Task: estimate the r2SCAN+rVV10 with independent particles and HSE06's gap result for Rb2Se (space group P-62m, #189) (gap: HSE06, wavelength: 589, thickness: 500).
Answer: ion-clamped dielectric constant within the independent-particle approximation (IPA) 3.66